Computed values

| compound | space group | system | theory | remark | lowest zone-center optical phonon frequency (negative if imaginary) [cm⁻¹] |
|---|---|---|---|---|---|
| BaIr2Cd5 | #71 | - | MACE-MPA-0 (machine-learned potential) | - | 41.97 |
| PdAgZnTl | #216 | - | PET-OMat-S (machine-learned potential) | - | 74.71 |
| C6H7NO3 | #11 | pressurized to 1.5 GPa | r2SCAN+D3(BJ) | - | 66.94 |
| Sr4SbAsBr2 | #11 | - | PET-OMat-S (machine-learned potential) | - | 28.42 |
| TaMo6 | #166 | - | PET-MAD-S 1.6 (machine-learned potential) | - | 129.1 |
| MgCd7SeTe7 | Pmm2 | - | SevenNet-0 (machine-learned potential) | - | 29.08 |
| PtPd3P | C2/m | - | PET-MAD-S 1.6 (machine-learned potential) | - | 13.82 |
| CoAu3 | #139 | - | EAM (force field) | not the ground state | 84.85 |
| C7H10N2O2 | #2 | pressurized to 2 GPa | r2SCAN+D3(BJ) | - | 79.99 |
| Au2HgSiSe4 | #31 | - | PET-OMAD-S (machine-learned potential) | - | 17.98 |
| Al2STe2 | #44 | - | DFT-PBEsol | - | 70.62 |
| SrSn2NiF8 | P2/m | - | MACE-MPA-0 (machine-learned potential) | - | -126.3 |
| Zr8V | #139 | - | MACE-MPA-0 (machine-learned potential) | not the ground state | -48.64 |
| HgInGa4S8 | P-42m | - | PET-MAD-S 1.6 (machine-learned potential) | doubtful: it relaxed to a cell whose proportions differ from the given one's by over 8% | 35.07 |
| Ni4PdAl3 | #123 | - | PET-OMat-S (machine-learned potential) | - | 138.1 |
| Sr4Al5La | #123 | - | MACE-MPA-0 (machine-learned potential) | - | 49.11 |
| Co6PtNi | #12 | - | DFT-PBEsol | - | 118.2 |
| AuGaTe2 | I-42d | - | DFT-PBEsol | - | 25.17 |
| Ca2Rh | I4/mcm | - | DFT-HSE06 | - | 37.26 |
| Na3CrI6 | P-31c | - | DFT-PBEsol | - | 12.74 |
| NpFe2Si2 | I4/mmm | +4.5% biaxial strain in the (001) plane, other dimensions held | MACE-MPA-0 (machine-learned potential) | - | 78.54 |
| Fe5CoNi6 | #65 | - | EAM (force field) | - | 143.8 |
| BaPbCoGe2 | #107 | - | DFT-HSE06 | - | 63.85 |
| Nb15Al | #221 | - | MACE-MPA-0 (machine-learned potential) | - | 97.32 |